Calculated properties

wurtzite GaN (space group P63mc), Be on Ga's site next to Fe on Ga's site, charge -1, spin 5/2, about C1 symmetry, nucleus: Ga with 4 N at 1.94 to 1.96 Å, 3.21 Å from the atom with the most spin, mean of 2 alike; DD-PBE0 on HSE06 geometries; nuclear quadrupole coupling constant (NQCC) of gallium-69: 2.50 MHz; spin-up minus spin-down electron count in the atom's Voronoi cell: 0.009 electrons
monoclinic gallium oxide, nearest-neighbor Ca_Ga–Sn_Ga pair, charge +1, spin 1/2, on the Ga site with 6 O at a mean 2.00 Å and the Ga site with 6 O at a mean 2.00 Å, about C1 symmetry, nucleus: Ga with 6 O at 1.93 to 2.06 Å, 2.06 Å from the atom with the most spin; DD-PBE0 on HSE06 geometries; nuclear quadrupole coupling constant (NQCC) of gallium-69: 14.8 MHz; spin-up minus spin-down electron count in the atom's Voronoi cell: -0.005 electrons